Relaxed structures from a DFT study of B on Mg's site in MgZn3Se4 (P-43m)

They can include metastable forms and reference structures, such as a clean host or a free molecule. Learned potentials proposed many of the starting structures, and made any amorphous part.

A periodic cell (BMg5Se24Zn18, charge -3), relaxed in HSE06 with forces of up to 0.12 eV/Å left:
48
Lattice="-5.7376 -5.7376 5.7376 -5.7376 5.7376 5.7376 -5.7376 0 -11.4751" pbc="T T T"
Zn -8.507 0.062 -8.685
Se -9.94 -1.352 -7.27
Se -7.041 1.454 -7.298
Zn -8.597 -2.833 -5.775
Mg -11.407 0.128 -5.764
Mg -5.64 0.078 -5.681
Se -9.848 1.635 -4.46
Se -9.859 -4.371 -4.385
Se -12.816 -1.35 -4.254
Se -7.214 -1.393 -4.294
Se -4.121 1.37 -4.103
Zn -11.376 3.068 -3.214
Zn -11.3 -2.941 -3.066
Zn -5.886 -2.933 -2.924
Zn -8.7 0.078 -2.943
Zn -5.618 2.779 -2.805
Zn -2.481 -0.739 -2.285
Zn -13.906 -0.412 -2.194
Se -12.811 1.772 -1.623
Se -10.004 -1.451 -1.48
Se -7.223 1.416 -1.454
Se -10.028 4.325 -1.531
Se -7.22 -4.269 -1.355
Se -4.553 -1.617 -1.372
B -1.048 -0.373 -0.865
Zn -13.802 -2.178 -0.526
Mg -11.668 -0.007 -0.141
Zn -8.724 2.819 -0.097
Zn -8.683 -2.865 0.095
Mg -5.804 0.01 0.115
Se -1.517 -1.251 1.083
Se -7.289 4.162 1.333
Se -10.109 1.416 1.415
Se -4.29 1.544 1.511
Se -7.222 -1.505 1.593
Se -12.777 -1.456 1.658
Zn -8.687 -0.005 2.899
Zn -14.282 0.058 2.878
Zn -5.795 2.943 2.905
Zn -5.674 -2.976 2.965
Se -7.313 1.484 4.277
Se -10.003 -1.468 4.386
Se -4.95 4.591 4.423
Se -6.68 -4.042 4.92
Zn -8.532 -2.806 5.841
Zn -8.798 2.789 5.845
Mg -11.466 0.031 5.869
Se -9.948 1.338 7.391

A periodic cell (BMg5Se24Zn18, charge -2, net moment 1 μB), relaxed in HSE06 with forces of up to 0.16 eV/Å left:
48
Lattice="-5.7376 -5.7376 5.7376 -5.7376 5.7376 5.7376 -5.7376 0 -11.4751" pbc="T T T"
Zn -8.339 -0.084 -8.635
Se -9.933 -1.372 -7.219
Se -7.28 1.608 -7.146
Zn -8.74 -2.928 -5.669
Mg -5.732 0.121 -5.702
Zn -8.811 2.998 -5.681
Se -7.24 -1.454 -4.328
Se -10.081 -4.358 -4.245
Se -12.991 -1.392 -4.186
Se -4.144 1.374 -4.169
Se -10.134 1.54 -4.205
Zn -11.439 -2.89 -2.888
Zn -5.829 -2.901 -2.93
Zn -8.65 0.006 -2.933
Zn -11.738 3.118 -2.878
Se -4.385 -1.562 -1.485
Se -9.995 -1.451 -1.455
Se -7.199 1.423 -1.542
Se -7.204 -4.273 -1.426
Se -13.016 1.468 -1.42
Se -10.061 4.307 -1.438
Zn -8.682 2.785 -0.128
Mg -11.55 -0.044 -0.02
Mg -5.722 0.015 -0.013
Zn -8.665 -2.907 0.06
Se -1.3 -1.181 1.008
Se -7.137 4.08 1.245
Se -10.052 1.423 1.437
Se -12.983 -1.471 1.514
Se -7.188 -1.461 1.469
Se -4.177 1.387 1.477
Zn -11.412 -2.928 2.785
Zn -5.676 2.812 2.792
Zn -5.685 -2.821 2.894
Zn -8.609 -0.011 2.866
Zn -14.392 0.058 2.903
Zn -8.004 4.965 3.329
Se -7.215 1.474 4.246
Se -9.953 -1.525 4.278
Se -4.628 4.469 4.307
B -6.586 5.405 4.717
Se -6.57 -4.025 4.802
Mg -11.424 -0.012 5.716
Zn -8.521 -2.924 5.784
Mg -5.751 0.011 5.75
Zn -8.594 2.93 5.768
Se -9.997 1.494 7.199
Zn -8.709 0.027 8.702

A periodic cell (BMg5Se24Zn18, charge +1), relaxed in DD-RSH-CAM:
48
Lattice="-5.7376 -5.7376 5.7376 -5.7376 5.7376 5.7376 -5.7376 0 -11.4751" pbc="T T T"
Zn -8.539 0.079 -8.656
Se -7.248 1.516 -7.144
Zn -8.66 -2.929 -5.81
Mg -5.782 0.01 -5.681
Zn -8.673 2.951 -5.677
Se -10.247 -4.492 -4.518
Se -7.263 -1.533 -4.301
Se -10.021 1.451 -4.28
Se -12.979 -1.428 -4.226
Zn -11.537 -2.929 -2.916
Zn -8.606 -0.033 -2.862
Zn -5.721 2.845 -2.854
Zn -11.418 2.959 -2.942
Zn -2.815 -0.048 -2.808
Se -10.024 -1.549 -1.514
Se -4.316 -1.442 -1.45
Se -7.205 1.438 -1.451
Se -12.898 1.519 -1.536
Se -10.039 4.319 -1.437
Se -15.986 -1.193 -1.222
Mg -11.449 -0.002 -0.074
Zn -8.605 -2.923 -0.004
Zn -8.604 2.869 -0.003
Mg -5.763 -0.001 0.07
Se -1.224 -1.191 1.214
Se -12.896 -1.445 1.445
Se -10.005 1.438 1.443
Se -7.171 4.319 1.433
Se -9.972 -4.321 1.516
Se -7.185 -1.55 1.51
Se -4.311 1.519 1.528
Zn -14.395 -0.05 2.803
Zn -11.486 2.845 2.847
Zn -5.67 -2.929 2.909
Zn -8.603 -0.031 2.855
Zn -5.788 2.962 2.937
Se -4.231 -1.427 4.22
Se -12.976 1.418 4.214
Se -9.947 -1.53 4.295
Se -7.188 1.451 4.273
Se -6.964 -4.491 4.512
B -5.739 -5.701 5.736
Mg -11.431 0.012 5.676
Mg -5.737 -0.019 5.735
Zn -8.538 2.952 5.665
Zn -8.551 -2.927 5.802
Se -9.958 1.516 7.135
Zn -8.669 0.077 8.648

A periodic cell (BMg5Se24Zn18, net moment 1 μB), relaxed in DD-RSH-CAM with forces of up to 0.17 eV/Å left:
48
Lattice="-5.7376 -5.7376 5.7376 -5.7376 5.7376 5.7376 -5.7376 0 -11.4751" pbc="T T T"
Zn -8.532 0.067 -8.659
Se -9.928 -1.449 -7.226
Se -7.245 1.569 -7.192
Mg -5.776 0.051 -5.759
Zn -8.686 2.954 -5.679
Zn -8.651 -2.907 -5.646
Se -10.136 -4.355 -4.393
Se -7.182 -1.443 -4.286
Se -10.03 1.437 -4.291
Se -12.963 -1.455 -4.194
Zn -11.429 2.953 -2.951
Zn -11.376 -2.902 -2.904
Zn -8.596 -0.013 -2.857
Zn -2.864 -0.036 -2.864
Zn -5.746 2.863 -2.879
Zn -14.403 0.06 -2.8
Se -4.306 -1.46 -1.459
Se -12.938 1.561 -1.51
Se -10.027 4.338 -1.484
Se -10.001 -1.449 -1.426
Se -7.199 1.453 -1.442
Zn -8.584 -2.889 0.007
Mg -11.513 0.034 -0.043
Mg -5.769 -0.041 0.044
Zn -8.646 2.872 -0.028
Se -7.207 4.271 1.425
Se -10.004 -4.288 1.472
Se -7.166 -1.558 1.544
Se -12.951 -1.413 1.475
Se -10.018 1.435 1.454
Se -4.309 1.466 1.482
Zn -14.409 0.122 2.806
Zn -8.614 -0.045 2.862
Zn -11.485 2.858 2.857
Zn -5.79 2.89 2.889
Zn -5.649 -2.956 2.958
Se -9.943 -1.562 4.3
Se -12.91 1.439 4.283
Se -7.205 1.419 4.273
Se -7.044 -4.558 4.426
Se -4.573 4.444 4.428
B -6.205 5.289 5.276
Mg -5.747 -0.057 5.727
Mg -11.435 -0.047 5.706
Zn -8.581 2.89 5.69
Zn -8.522 -2.954 5.818
Se -7.05 4.446 6.909
Se -9.994 1.458 7.162

A periodic cell (BMg5Se24Zn18, charge -1), relaxed in DD-RSH-CAM with forces of up to 0.10 eV/Å left:
48
Lattice="-5.7376 -5.7376 5.7376 -5.7376 5.7376 5.7376 -5.7376 0 -11.4751" pbc="T T T"
Zn -8.483 0.073 -8.678
Se -9.929 -1.38 -7.261
Se -7.235 1.591 -7.184
Zn -8.691 -2.878 -5.679
Mg -5.72 0.139 -5.696
Zn -8.715 2.985 -5.712
Se -10.083 -4.345 -4.345
Se -7.203 -1.424 -4.324
Se -10.043 1.459 -4.302
Se -12.99 -1.39 -4.188
Se -4.159 1.352 -4.157
Zn -11.467 2.992 -3
Zn -11.398 -2.879 -2.932
Zn -5.812 -2.894 -2.918
Zn -8.602 -0.007 -2.877
Zn -14.431 0.055 -2.76
Se -7.211 1.489 -1.509
Se -12.948 1.591 -1.523
Se -10.08 4.347 -1.484
Se -7.22 -4.266 -1.438
Se -4.416 -1.536 -1.422
Se -10.007 -1.444 -1.445
Mg -11.534 0.037 -0.075
Zn -8.695 2.852 -0.081
Mg -5.797 0.017 0.001
Zn -8.68 -2.919 0.081
Se -1.35 -1.271 1.147
Se -7.162 4.175 1.316
Se -10.049 1.438 1.435
Se -4.268 1.441 1.442
Se -7.185 -1.494 1.501
Se -12.947 -1.417 1.454
Zn -11.41 -2.909 2.76
Zn -14.391 0.1 2.837
Zn -5.709 2.86 2.839
Zn -5.687 -2.893 2.921
Zn -8.618 -0.02 2.861
Zn -7.983 4.921 3.486
Se -9.979 -1.511 4.279
Se -7.224 1.469 4.263
Se -4.587 4.459 4.4
Se -6.769 -4.209 4.7
B -6.528 5.2 4.947
Mg -11.464 -0.012 5.691
Mg -5.768 -0.028 5.71
Zn -8.547 -2.897 5.783
Zn -8.649 2.869 5.767
Se -10.037 1.437 7.201

A periodic cell (BMg5Se24Zn18, charge -3), relaxed in DD-RSH-CAM with forces of up to 0.34 eV/Å left:
48
Lattice="-5.7376 -5.7376 5.7376 -5.7376 5.7376 5.7376 -5.7376 0 -11.4751" pbc="T T T"
Zn -8.494 0.071 -8.668
Se -9.94 -1.353 -7.269
Se -7.015 1.449 -7.279
Zn -8.585 -2.841 -5.792
Mg -11.394 0.133 -5.775
Mg -5.622 0.067 -5.676
Se -9.832 1.656 -4.488
Se -9.855 -4.379 -4.394
Se -7.205 -1.385 -4.307
Se -12.789 -1.336 -4.261
Se -4.099 1.326 -4.071
Zn -11.373 3.095 -3.229
Zn -11.293 -2.939 -3.063
Zn -8.694 0.08 -2.951
Zn -5.887 -2.93 -2.923
Zn -5.608 2.767 -2.789
Zn -2.548 -0.636 -2.343
Zn -13.986 -0.388 -2.234
Se -12.788 1.763 -1.634
Se -9.998 -1.452 -1.47
Se -10.017 4.33 -1.528
Se -7.213 1.401 -1.44
Se -7.208 -4.281 -1.344
Se -4.569 -1.618 -1.349
B -1.085 -0.393 -0.864
Zn -13.904 -2.211 -0.505
Mg -11.693 -0.032 -0.166
Zn -8.719 2.816 -0.093
Zn -8.672 -2.878 0.109
Mg -5.799 0.01 0.134
Se -1.528 -1.243 1.077
Se -7.274 4.173 1.327
Se -10.128 1.408 1.397
Se -4.295 1.549 1.525
Se -12.755 -1.469 1.645
Se -7.21 -1.506 1.6
Zn -14.262 0.047 2.869
Zn -8.695 0.003 2.887
Zn -5.801 2.963 2.922
Zn -5.66 -2.991 2.967
Se -7.301 1.471 4.279
Se -10.002 -1.455 4.392
Se -4.966 4.615 4.453
Se -6.687 -4.045 4.929
Zn -8.786 2.782 5.834
Zn -8.534 -2.785 5.864
Mg -11.458 0.026 5.865
Se -9.929 1.305 7.394

A periodic cell (BMg5Se24Zn18, charge -2, net moment 1 μB), relaxed in DD-RSH-CAM with forces of up to 0.15 eV/Å left:
48
Lattice="-5.7376 -5.7376 5.7376 -5.7376 5.7376 5.7376 -5.7376 0 -11.4751" pbc="T T T"
Zn -8.291 -0.14 -8.591
Se -9.968 -1.363 -7.204
Se -7.283 1.615 -7.105
Zn -8.771 -2.933 -5.671
Mg -5.742 0.121 -5.685
Zn -8.838 3.015 -5.667
Se -7.263 -1.438 -4.336
Se -10.075 -4.383 -4.224
Se -12.986 -1.399 -4.199
Se -10.18 1.566 -4.179
Se -4.118 1.326 -4.143
Zn -11.452 -2.895 -2.884
Zn -5.835 -2.879 -2.94
Zn -8.68 0.013 -2.928
Zn -5.659 2.789 -2.937
Zn -11.792 3.189 -2.848
Zn -2.312 -0.677 -2.479
Se -4.396 -1.537 -1.492
Se -7.197 1.406 -1.528
Se -7.177 -4.279 -1.418
Se -10.011 -1.463 -1.433
Se -13.012 1.471 -1.416
Se -10.069 4.322 -1.416
Zn -8.68 2.788 -0.123
Mg -11.554 -0.042 -0.016
Mg -5.716 0.016 -0.006
Zn -8.654 -2.929 0.068
Se -1.295 -1.16 0.945
Se -7.108 4.093 1.219
Se -10.06 1.425 1.433
Se -12.962 -1.477 1.52
Se -7.184 -1.462 1.455
Se -4.163 1.353 1.488
Zn -5.665 2.81 2.771
Zn -5.692 -2.833 2.884
Zn -14.372 0.047 2.922
Zn -8.606 -0.013 2.858
Se -7.203 1.472 4.234
Se -9.937 -1.535 4.277
Se -4.63 4.479 4.295
B -6.564 5.384 4.695
Se -6.537 -4.058 4.808
Mg -11.401 -0.015 5.697
Zn -8.588 2.939 5.731
Zn -8.512 -2.962 5.776
Mg -5.761 0.031 5.759
Se -9.995 1.498 7.174
Zn -8.701 0.029 8.686
